DFT results

Ge, C on a lattice site complexed with an interstitial H atom, at the measured lattice, charge 0, spin 1/2, about C3v symmetry, nucleus: Ge with 4 Ge at 2.44 to 2.45 Å, 7.74 Å from the atom with the most spin, mean of 3 alike; PBEsol on HSE06 geometries; integrated spin magnetization in the atom's Voronoi volume: 0.011 electrons
the aqueous cleavage of the Si-N bond of SiF2-NH in the ring SiF2NH(SiH2NH)2 (a cluster model of silicon nitride) by water (helped by H3PO4), 3 further explicit waters, etchant at 1 mol/L, an alternative to the lowest path found, associative path; r2SCAN-D4/SMD//B3LYP-D4 (remark: this method missed its lab check; the vibrations don't confirm a saddle; ωB97M-V's Si-N barriers are far below those from measured etch rates); largest free energy barrier at 25 °C measured from the reactants or any preceding minimum: 73.6 kJ mol⁻¹
cubic ordered AlSb₀.₇₅As₀.₂₅ in P4̄3m, Sn-on-Sb substitution, ordered phase of the alloy; HSE06 (remark: spin-orbit coupling matters here, and is left out; not converged with the cell's size; a charge may not be stable; not checked against measurements); (+1/0) level relative to the valence band maximum: 0.01 eV; donor ionization energy (+1/0): 1.41 eV
4H-SiC(000-1), with one H on each top C atom, after replacing 3.1 H per nm² by Br, 0.98 nm² cell; HSE06//r2SCAN+rVV10 (remark: on the hexagonally stacked one of this polytype's two terraces; r2SCAN+rVV10 missed its lab check on level shifts); VBM of the upper half of the slab vs. vacuum: -5.65 eV; conduction band edge of the slab's upper half on the absolute (vacuum) scale: -2.24 eV
reaction MoO2Cl2* + Si* → MoO2Cl* + SiCl* on Si-terminated Mo3Si(110) precovered with 11.8 O per nm², slab cell with a surface area of 1.35 nm²; harmonic transition-state theory on r2SCAN+rVV10//rev-vdW-DF2 (remark: the same calculation in rev-vdW-DF2 missed its lab check on clean surfaces' barriers; the surface itself rearranges; the layer rearranges into a higher form than its reference, and a lower one may exist; it may split as it lands; the layer has a lower arrangement that the search missed; the barrier may be too high, as the path starts above the reactants' lowest state); log10 of the site-normalized forward rate constant in s⁻¹ at unit coverages, 200 °C: -29.7; log10 of the site-normalized forward rate constant in s⁻¹ at unit coverages, 300 °C: -22.2; log10 of the site-normalized forward rate constant in s⁻¹ at unit coverages, 400 °C: -16.9
tetragonal TiAl₃ in I4/mmm, Sb-on-Al substitution, most stable of the symmetry-inequivalent sites; optB86b-vdW on r2SCAN geometries (remark: not checked against measurements); solution energy of Sb relative to bulk Sb and bulk Al: 0.25 eV
InGaZnO₄ in the amorphous phase, Zn atom (bonded to 5 O; 3.21 Å from the defect) at an O vacancy holding one H (charge -1; as H on metal; the missing O was bonded to 1 In, 2 Ga and 1 Zn; nearest metals Ga at 1.5 Å, Zn at 1.7 Å, In at 2.4 Å, Ga at 2.5 Å and Ga at 2.9 Å); r2SCAN (remark: not checked against measurements; a learned potential made the glass; it may ionize in a larger cell; metals trap two of the electrons, and in HSE06 such forms are almost never as stable as charge +1; without the cell's charged background, about 0.2 eV higher per unit of positive charge; with the core hole its sign may differ); initial-state zinc 1s core-electron binding energy minus its mean value in the film without defects: -0.16 eV; defect-induced initial-state shift in the Zn 1s binding energy of the same atom: -0.05 eV
cubic Rh in Fm3̄m, under uniaxial compression along [110], all other stress components relaxed; r2SCAN (remark: past the first instability in r2SCAN); lateral strain ε_lat parallel to [001] at 19% axial shortening: 20.9 %; lateral strain ε_lat parallel to [001] at 20% axial shortening: 22.8 %; lateral strain ε_lat parallel to [001] at 22% axial shortening: 26.0 %